Simulation summary

| Crystal | Space group | System | Theory | Result | expt. |
|---|---|---|---|---|---|
| titanium dioxide | Fd-3m | -1.5% biaxial strain parallel to (001) | r2SCAN meta-GGA | calculated band-gap energy 3.83 eV | unstrained TiO2 (phase not stated): band gap = 3.0 eV (bulk) |
| SnSrNa2O4 | P-6m2 | - | GGA-PBEsol | m_e* 0.44 m_0 | - |
| Ni2BaP2 | I4/mmm | +1% biaxial strain parallel to (001) | PET-OMat-S (machine-learned potential) | strain energy E_s 1.104 meV per atom; mean in-plane stress σ_∥ (positive = tensile) 0.959 GPa | - |
| BaAl2HfO6 | R32 | at 4 GPa | RPBE | V/N 11.1 Å3/atom | - |